Task: estimate the harmonic transition-state theory on optB88-vdW//rev-vdW-DF2 result for SiH2I2* → SiH2I* + I* on Si-terminated NbSi2(10-12) with 13.7 Si/nm² preadsorbed (1.53 nm² cell) (remark: the same calculation in rev-vdW-DF2 missed its lab check on clean surfaces' barriers; the surface itself rearranges; the layer has a lower arrangement that the search missed).
Answer: log10 of the reverse rate coefficient in s⁻¹ per surface site at 300 °C, for unit coverages of the reacting species -0.4

Q: What does HSE06 give for a boron-for-carbon substitution paired with a sulfur-for-carbon substitution (BC–SC) in 4H-SiC (in its lowest form at each charge) (remark: not checked against measurements)?
A: The P_min (q = -1, EF at VBM), lowest principal value of the elastic dipole tensor Pij (P > 0 for expansion) is 20.7 eV, the intermediate principal component of the defect elastic dipole in charge state -1, Fermi energy at the valence-band maximum, positive for a defect that expands the host is 23.6 eV and the maximum eigenvalue of the elastic dipole tensor Pij for q = -1 and EF = E_VBM (positive = expansive) is 25.4 eV.

Q: What does DD-r²SCAN give for Cd on Ge's site in diamond-cubic Ge [Fd-3m] (in its lowest form at each charge)?
A: The defect relaxation volume for q = 0 is 10.9 Å3, the formation energy sensitivity to equibiaxial tensile strain in the (001) plane for the defect with charge 0, ∂E_form/∂ε is -65 meV/%, the dE_f/dε for uniaxial stress ∥ [110] (ε > 0 in tension, q = 0, min. over orientations) is -58 meV/% and the dE_f/dε for uniaxial stress ∥ [110] (ε > 0 in tension, q = 0, max. over orientations) is -6 meV/%.

Task: estimate the binary-encounter-Bethe (BEB) theory on G0W0 levels//ωB97X-D3(BJ) result for gaseous YBr (name: yttrium monobromide) (remark: not checked against measurements).
Answer: total cross section for ionization by electron impact at 8 eV 1.07 Å², total cross section for ionization by electron impact at 10 eV 2.29 Å², total cross section for ionization by electron impact at 12 eV 3.63 Å², total cross section for ionization by electron impact at 15 eV 5.78 Å², total cross section for ionization by electron impact at 20 eV 8.13 Å² and total cross section for ionization by electron impact at 30 eV 10.2 Å²

Q: What does r²SCAN molecular dynamics give for one impact of a neutral 25 eV Cl atom on NH2- and NH-containing a-Si3N4 in a rearranged atomic configuration (incident along the normal, on a line that passes 1.12 Å from N 4.2 Å below the top and 0.41 Å from Si 5.2 Å below the top, slab at 0 K, depths below the host's highest atom, negative above it) (remark: one trajectory, not a mean; a learned potential made the glass)?
A: The shortest projectile–atom distance in the 524.3 fs snapshot is 2.15 Å.

Task: estimate the r²SCAN on HSE06 geometries result for a calcium-for-gallium substitution paired with a calcium-for-gallium substitution (CaGa–CaGa) in alpha-GaN (charge -1, spin 1/2, about Cs symmetry, nucleus: Ga with 4 N at 1.94 to 1.95 Å, 4.49 Å from the atom with the most spin, mean of 2 alike).
Answer: CQ(⁶⁹Ga) -3.12 MHz and atomic spin population (Voronoi partitioning) 0.000 electrons

Q: What does RPBE//rev-vdW-DF2 give for AlCl3* → AlCl2* + Cl* on Al/Sc-terminated Al3Sc(111) with 2.5 Me-amd per nm² (2.03 nm² cell, Me-amd: N,N'-dimethylacetamidinate) (remark: the layer rearranges into a higher form than its reference, and a lower one may exist; the saddle has no imaginary mode on a rigid slab; the reactant is unbound in this method, so this means little; the top lies below the separated reactants or products)?
A: The Ea from the adsorbed reactant is -0.50 eV.

Task: estimate the PBEsol on HSE06 geometries result for a titanium-for-hafnium substitution paired with a silicon vacancy (TiHf–VSi) in hafnon (HfSiO4) (charge -3, spin 1/2, about Cs symmetry).
Answer: net unpaired spin on all hafnium atoms combined 0.00 electrons, net unpaired spin on all oxygen atoms combined 0.99 electrons, net unpaired spin on all silicon atoms combined 0.01 electrons and net unpaired spin on all titanium atoms combined 0.00 electrons